Task: estimate the r²SCAN result for monoclinic ordered In₀.₅Ga₀.₅Te₀.₅S₀.₅ [Pm, No. 6] (remark: doubtful: it includes the strain energy of another functional's geometry).
Answer: energy of mixing from Ga2TeS and In2TeS in the R3m structure 13.85 meV/atom